Mg2ScPN4 (space group Pmn21); r²SCAN; electron effective mass m*: 1.50 mₑ
Co4Nb2O9 (space group P-3c1); r²SCAN+U; effective mass of electrons in the (001) plane: 5.0 mₑ; electron effective mass along the c axis: 6.0 mₑ
Cu2Si (space group Cmcm); r²SCAN; bulk elastic modulus: 153 GPa
RbV(SO4)2 (space group R-3, no. 148); r²SCAN+U; effective DOS N_v (T = 300 K): 6.6e+20 cm^-3; splitting between the top valence band and the next same-spin band: 0.10 eV; energy separation between the spin-up and spin-down valence-band maxima: 1.53 eV
Y3BC3 (space group P4/mmm, no. 123); r²SCAN; resistivity–mean free path product along the worst axis: 56.2 ×10⁻¹⁶ Ω m²
Cd2PdNpO6 (space group C2/m, no. 12); r²SCAN; magnetic moment on the neptunium atom: 0.95 μ_B
Sc4PdPt2Au (space group R-3m); r²SCAN; mean Bader basin volume V_Bader of Sc: 10.5 Å3; mean Bader basin volume V_Bader of Pd: 22.8 Å3; mean Bader basin volume V_Bader of Pt: 27.3 Å3; mean Bader basin volume V_Bader of Au: 25.9 Å3
InBF4 (space group Pmn21); r²SCAN; crystallographic density D_x: 3.30 g/cc
NbWIr2 (space group P4/mmm, no. 123); r²SCAN; Nb 4d partial density of states at the Fermi level per eV per Nb atom: 0.63; W 5d partial density of states at the Fermi level per eV per W atom: 0.87; Ir 5d partial density of states at the Fermi level per eV per Ir atom: 0.39
MgCrV(PO4)2(OH)2 (space group P-1, no. 2); r²SCAN+U; total magnetic moment per atom: 0.00 μ_B/atom
LiErP4O12 (space group C2/c, no. 15); r²SCAN; G-modulus: 39.0 GPa; elastic modulus: 96.6 GPa; transverse contraction ratio: 0.24; crystallographic density D_x: 3.73 g/cc; modulus of hydrostatic compression: 60.2 GPa; A_U: 0.67
La2MgS4 (space group I-42d, no. 122); r²SCAN; La-site V_zz: 11.9 ×10²¹ V/m²; η_Q(La): 0.63; magnitude of e²qQ/h at the La site: 59.4 MHz; highest NQR transition frequency for La: 12.2 MHz; Mg-site V_zz: 2.23 ×10²¹ V/m²; η_Q(Mg): 0.00